{"compound": "Ag2SiO3 (silver metasilicate)", "space_group": "#19", "system": "+0.8% uniaxial strain parallel to [010]", "method": "HSE06", "calculated E_g (direct) [eV]": 2.075}
{"compound": "Al1 Ga1 In5 P7", "space_group": "#160", "method": "PET-OMat-S (machine-learned potential)", "Hill-averaged shear modulus G_H [GPa]": 34.17, "Young's modulus (Voigt–Reuss–Hill average) [GPa]": 86.81, "elastic stiffness c11 [GPa]": 113.2, "elastic stiffness c12 [GPa]": 40.93, "elastic stiffness c13 [GPa]": 32.42, "elastic stiffness c33 [GPa]": 128.9}
{"compound": "otavite (cadmium carbonate)", "method": "PBEsol+D3(BJ)", "calculated E_g (direct) [eV]": 3.673}
{"compound": "S3 Sn1 Sr2", "space_group": "#15", "method": "PBEsol", "remark": "doubtful", "reciprocal of the direction-averaged inverse hole effective mass [m0]": 0.451}
{"compound": "Ag2 Bi2 Cu1 Fr3", "space_group": "#2", "system": "P-1-type order, 33% pairs of dissimilar atoms", "method": "PET-MAD-S 1.6 (machine-learned potential)", "enthalpy of formation [eV per atom]": -0.2}
{"compound": "Cl8 Ge3", "space_group": "#219", "system": "under 2 GPa", "method": "rVV10", "atomic volume [Å3/atom]": 26}
{"compound": "Al1 Cu1 O1 Se1", "space_group": "#129", "system": "under 2 GPa", "method": "rev-vdW-DF2", "density of states N(E) averaged over approximately E_F ± 0.2 eV [states/eV per atom]": 0.247}
{"compound": "Ge5 Se7", "space_group": "#12", "system": "ε = +3% along [100], all other strain components zero", "method": "r²SCAN", "strain energy E_s [meV atom⁻¹]": 2.761, "σ_uniaxial (tensile > 0) [GPa]": 1.289}